Formula  Symmetry  Case  Theory  Remark  Result
HfZrO4  Pc  N on O's site next to Sr on Hf's site, polar orthorhombic phase, Hf and Zr in alternate (001) planes, charge +2, spin 1/2, on the O site with 2 Hf and 1 Zr at a mean 2.11 Å, about C1 symmetry, nucleus: Zr with 6 O at 1.99 to 2.48 Å and 1 N at 2.23 Å, 2.23 Å from the atom with the most spin  r2SCAN on HSE06 geometries  -  C_Q(⁹¹Zr) 71.6 MHz; local spin population from Voronoi analysis 0.018 electrons
m-ZrO2  -  Ta–Cl complex (Ta_Zr–Cl_O), charge -1, spin 1/2, on the O site with 3 Zr at a mean 2.09 Å, about C1 symmetry, nucleus: Zr with 6 O at 2.03 to 2.26 Å and 1 Cl at 2.60 Å, 3.64 Å from the atom with the most spin  DD-PBE0 on HSE06 geometries  not checked against measurements; this charge is never the stable one; the sign means little, as η is near 1  C_Q(⁹¹Zr) 35.9 MHz